DFT results

GGA-PBEsol run on Zn₃GeO₄ (P1, No. 1) finished: median energy of the optical transitions = 5.851 eV